Calculated properties

The band of the in-plane vibration of H bonded to three Ir (the highest in wavenumber of 3 such; 2 modes per cell) at the reacting site after the step SiH3* → SiH2* + H* (earlier: SiH4 dissociates at its bond to H) on bare Ir(111) (1.0 nm² cell) was studied in PBEsol (remark: not checked against measurements; one H had left the Si atom beforehand, which the equation doesn't show; the product may have lower forms), where its absolute IR intensity A per cell (E-field perpendicular to the surface) equals 1.9 km/mol.
Within PBEsol on r²SCAN geometries, sodium diffusion by exchange with a vacancy in Al1 Ir1 (space group Pm-3m, no. 221) (Ir-site substitutional–vacancy pair, vacancy also on the Ir site) (remark: the same calculation in r2SCAN missed its lab check; an upper bound) is found to have an activation energy of diffusion at a fixed vacancy concentration of 4.89 eV.
Within HSE06, vanadium at the boron position in zinc-blende boron nitride (charge +1, spin 1/2, about D2d symmetry, nucleus: B with 4 N at 1.55 to 1.57 Å, 4.44 Å from the atom with the most spin, mean of 8 alike) (remark: in a test radical the isotropic part was over 25% off the all-electron value) is found to have a smallest-magnitude principal value of the ¹¹B hyperfine tensor of 0.02 MHz, a ¹¹B principal hyperfine component A_2 (intermediate in magnitude) of -0.05 MHz, a largest-magnitude principal value of A(¹¹B) of 0.82 MHz and a core contribution to A_iso(¹¹B) of 0.00 MHz.
The band of the bend of SiH bonded to Si (mixed with the bend of SiH bonded to three Si; one mode per cell) at the reacting site after the step SiH3* → SiH* + H2(g) (at two bonded surface atoms (Si-SiH3 and Si-H)) on Si(110) surface with all other sites capped by H (in-plane cell area of 1.3 nm²) was studied in r²SCAN+rVV10 (remark: not checked against measurements; the product may have lower forms), where its absolute IR intensity A per cell (E-field perpendicular to the surface) equals 0.5 km/mol.
the gas-phase protolysis NbCp(CO)4 + HCOOH → Nb(HCOO)(CO)4 + CpH was studied in transition-state theory with Eckart tunneling on ωB97M-V//ωB97X-D3(BJ) (remark: this method missed its lab check on rates), where its log10 of the high-pressure-limit rate constant (cm³ molecule⁻¹ s⁻¹) at 100 °C equals -36.7, its log10 of the high-pressure-limit rate constant (cm³ molecule⁻¹ s⁻¹) at 200 °C equals -32.3, its log10 of the high-pressure-limit rate constant (cm³ molecule⁻¹ s⁻¹) at 300 °C equals -29.3 and its log10 of the high-pressure-limit rate constant (cm³ molecule⁻¹ s⁻¹) at 400 °C equals -27.1.
Within ωB97M-V/C-PCM//B3LYP-D4, the acid hydrolysis of the Si–F bond in Si(SiH3)3–F (a cluster model of halogen-etched silicon) by H3O⁺ in aqueous solution (with 4 extra explicit water molecules and 1 M etchant, via an associative route) (remark: this method missed its lab check; in ωB97M-V/SMD it lies below a neighboring minimum, so is no barrier from that side; probably too high, as the hydronium must stay beside the bond) is found to have a Gibbs energy of the Si–F cleavage/H-transfer transition state TS2 at 25 °C relative to the reactants at infinite separation of 74.8 kJ/mol.
an isolated slab with 6 metal-atom layers built from bulk ferroelectric Pca21 HfO2 in the (100) orientation (polarization along c, 1×2 in-plane cell, no adsorbates, 1 Ce-for-Hf substitutions per 51 Å² cell, dopants one cation layer below the surface) was studied in LDA on r²SCAN+rVV10 geometries (remark: not checked against measurements), where its ΔE_sol per Ce, C1 CeO2 → m-HfO2 equals 0.459 eV per Ce and its doping-induced change in the vacuum level difference (dopant-side surface minus opposite surface) equals -0.10 eV.
Within HSE06 on r²SCAN+rVV10 geometries, non-polar orthorhombic (Pbcn) Hf0.5Zr0.5O2 with Mg on 6.25% of the cation sites and Ta on 12.5% of the cation sites (stress-free, one quasi-random Hf13Zr13Ta4Mg2O64 cell) (remark: not checked against measurements) is found to have a calculated energy band gap (counting any defect levels) of 5.35 eV.
Within HSE06, the indium-nitrogen pair (In_Hf–N_O) in monoclinic hafnium dioxide (charge -1, spin 1/2, on the O site with 3 Hf at a mean 2.08 Å, about C1 symmetry, nucleus: O with 3 Hf at 2.04 to 2.14 Å, 2.81 Å from the atom with the most spin) (remark: this charge is never the stable one) is found to have a N_p↑ − N_p↓ in the atom's PAW sphere of 0.024 electrons.
a short-circuited Fe(001)/PbTiO3(001)/Fe(001) capacitor with a tetragonal P4mm film (film: 17 cation layers, termination: TiO2, electrodes: Fe (bcc) strained to the film, model: abrupt single-domain) was studied in PBEsol with a finer k-mesh on r²SCAN+rVV10 geometries (remark: the same calculation in HSE06 missed its lab check; carriers spilled into the film in r2SCAN+rVV10, so barriers and fields reflect a pinned band edge, not the interface; electrons in the film probably pin an interface's barrier), where its φ_Bn at the interface where P points from the electrode into the film equals 0.26 eV, its electron barrier height for polarization directed toward the interface equals -0.27 eV, its E_F − E_V at the interface that the polarisation points away from equals 1.39 eV and its Φ_p (P pointing toward the interface) equals 1.93 eV.
Within HSE06, an O vacancy (charge +1; the missing O was bonded to 3 In and 1 Ga; nearest metals Ga at 1.5 Å, In at 1.9 Å, In at 2.3 Å, In at 2.9 Å and Ga at 3.7 Å) in amorphous phase of In-Ga-Zn-O with 3:2:1 cation stoichiometry (remark: not checked against measurements; a learned potential made the glass) is found to have a relative energy referenced to the average of the two adjacent charge states (if positive, not stable at any Fermi level) of 1.36 eV.
Within r²SCAN, ZnO (hexagonal, P63mc) with 6.25% Hf occupancy on the Zn site (2.6×10²¹ cm⁻³) (regular array of uncharged dopant atoms, r2SCAN-optimized cell of the undoped host, site point group 3m) (remark: not checked against measurements; another form is close in energy, and other methods may prefer it) is found to have a change in the Fermi level's height above the CBM on including SOC (rigid bands of the undoped host filled with as many electrons) of 0.001 eV.
Silver at the indium position in indium gallium zinc oxide (space group R3m, no. 160) (ordered structure, neutral charge state, 2 unpaired electrons, defect concentration 1×10²⁰ cm⁻³) was studied in r²SCAN + T-matrix and Boltzmann transport (remark: this method missed its lab check; leaves out scattering by the defect's spin or reorientation; the change in the bonds probably reaches beyond the atoms calculated; the real, disordered material conducts heat much less well), where its mean inverse phonon lifetime at 0.5 THz from defect-induced force-constant changes alone equals 0.0093 ns⁻¹, its mean inverse phonon lifetime at 1 THz from defect-induced force-constant changes alone equals 0.15 ns⁻¹, its mean inverse phonon lifetime at 1.5 THz from defect-induced force-constant changes alone equals 0.88 ns⁻¹, its mean inverse phonon lifetime at 2 THz from defect-induced force-constant changes alone equals 2.2 ns⁻¹, its mean inverse phonon lifetime at 3 THz from defect-induced force-constant changes alone equals 51 ns⁻¹ and its mean inverse phonon lifetime at 4 THz from defect-induced force-constant changes alone equals 13 ns⁻¹.
A freestanding [100]-oriented nanowire, 0.63 nm in diameter, of ditantalum silicide (space group I4/mcm, no. 140) (Ta8Si4 per period, 12 atoms in total) was studied in r²SCAN (remark: this method missed its lab check on elements' work functions; magnetic here, unlike the bulk, perhaps spuriously), where its work function equals 3.90 eV.
the reaction SiH3N(CH3)2* → N(CH3)2* + SiH3* on Si-terminated NbSi2(10-12) precovered with 3.9 N(CH3)2 per nm² (in-plane cell area 1.53 nm²) was studied in optB88-vdW//rev-vdW-DF2 (remark: the same calculation in rev-vdW-DF2 missed its lab check on clean surfaces' barriers; an adsorbed state may be short-lived; the layer rearranges into a higher form than its reference, and a lower one may exist; the barrier may be far too high, as the top wasn't joined to the reactant; a lower path, on which other bonds change too, may exist; no saddle, as the path falls straight to the products), where its energy of the highest point on the proposed path relative to the adsorbed reactant equals 1.48 eV.
Within rev-vdW-DF2//r²SCAN+rVV10, the etch step (*Ge)GeCl3 → *GeCl + GeCl2(g) (GeCl2 leaving; once the site has reacted with 2 HCl) on (100) germanium with a 2×1 dimer reconstruction and every dimer atom singly H-terminated (simulation cell of 1.28 nm²) (remark: not checked against measurements; may include the relief of strain in an etched pit) is found to have an E(adsorbed products) − E(reactants), before desorption of 0.30 eV.